Computed values

HSE06@PBE gives rhombohedral ordered AlP₀.₅As₀.₅ [R3m] ((0001) plane strained biaxially by +2.4%, remaining dimensions unchanged) a theoretical direct gap Eg,dir of 2.633 eV. SCAN predicts that orthorhombic In₂NCl [Pmn2₁] has a theoretical direct gap Eg,dir of 1.205 eV.